DFT results

marcasite-type RuP2 (Pnnm), (101) surface / RPBE / energy of hydrogen adsorption with the revised Perdew–Burke–Ernzerhof (RPBE) functional: -0.46 eV / CH3 adsorption energy (RPBE): 0.11 eV / H adsorption energy minus CH3 adsorption energy (RPBE): -0.57 eV
NiInSn (R-3m), (01-12) surface / RPBE / energy of hydrogen adsorption with the revised Perdew–Burke–Ernzerhof (RPBE) functional: 0.06 eV / CO adsorption energy (RPBE): -0.82 eV / H adsorption energy minus CO adsorption energy (RPBE): 0.88 eV